DFT results

detailed balance with unit sticking on optB88-vdW//rev-vdW-DF2 predicts that Zr(N(CH3)2)3Cp adsorbed on Al-terminated D023-ZrAl3(110) (remark: the same calculation in rev-vdW-DF2 missed its lab check on binding energies) has a common logarithm of the desorption rate coefficient k_des in s⁻¹ at 200 °C of 4.0, a common logarithm of the desorption rate coefficient k_des in s⁻¹ at 300 °C of 7.0 and a common logarithm of the desorption rate coefficient k_des in s⁻¹ at 400 °C of 9.0.
detailed balance with unit sticking on optB88-vdW//rev-vdW-DF2 predicts that PF3 adsorbed on the Al-terminated Ni2Al3(10-11) surface (remark: the same calculation in rev-vdW-DF2 missed its lab check on binding energies; an adsorbate has partly split; some starts fell apart, so it may be short-lived) has a common logarithm of the desorption rate coefficient k_des in s⁻¹ at 200 °C of -3.5, a common logarithm of the desorption rate coefficient k_des in s⁻¹ at 300 °C of -0.1 and a common logarithm of the desorption rate coefficient k_des in s⁻¹ at 400 °C of 2.2.
detailed balance with unit sticking on RPBE//rev-vdW-DF2 gives Al(N(CH3)2)2Cl adsorbed on Al/Cu-terminated θ-CuAl2(101) (remark: the same calculation in rev-vdW-DF2 missed its lab check on binding energies) a common logarithm of the desorption rate coefficient k_des in s⁻¹ at 200 °C of 10.9, a common logarithm of the desorption rate coefficient k_des in s⁻¹ at 300 °C of 12.4 and a common logarithm of the desorption rate coefficient k_des in s⁻¹ at 400 °C of 13.4.